| Crystal | Symmetry | Functional | Reflectance at 450 nm [%] | Reflectance at 550 nm [%] | Reflectance at 633 nm [%] | Reflectance at 650 nm [%] |
|---|---|---|---|---|---|---|
| rhombohedral Sn2Au7Rb4 | R-3m, No. 166 | r2SCAN | 51 | 38 | 34 | 38 |
| orthorhombic AlBa2Ge | Amm2, No. 38 | r2SCAN | 44 | 40 | 40 | 40 |